HSE06 hybrid DFT gives interstitial C near the interface of nitrided SiO2 on 4H-SiC(11-20) (0.9 Å into the 4H-SiC from interface 2, bonded to 1 C + 2 Si at charge +2, bonded to 4 Si at charge -2) (remark: one site in one model; the defect moves or rebonds away from this site) a total spin magnetic moment (q = +1) of 1 μ_B, a minimum bond length at the C atom (C–Si bond), charge state +1 of 1.845 Å, an IAO charge of the C atom, charge state +1 of -1.05 e and a maximum on-site spin moment from Hirshfeld partitioning, on N, charge state +1 of 0.47 μ_B.